Compound; System; Theory; Remark; log10(k_f/s⁻¹) at 200 °C; log10(k_f/s⁻¹) at 300 °C; log10(k_f/s⁻¹) at 400 °C; log10 of the reverse reaction rate per site in s⁻¹ at unit coverages and 300 °C
elementary step cyclo[C(CC)CCCHCHCH]* → cyclo[CCCCHCHCH]* + C2* over Ru(10-15); -; harmonic transition-state theory on optB88-vdW//rev-vdW-DF2; the same calculation in rev-vdW-DF2 missed its lab check on barriers; -0.5; 2.0; 3.7; 1.4
CH3OH* → CH2OH* + H* on Mo(110) precovered with 2.7 CH2CHCH2/nm²; supercell area of 1.12 nm²; harmonic transition-state theory on RPBE//rev-vdW-DF2; -; 4.7; 6.1; 7.1; 5.1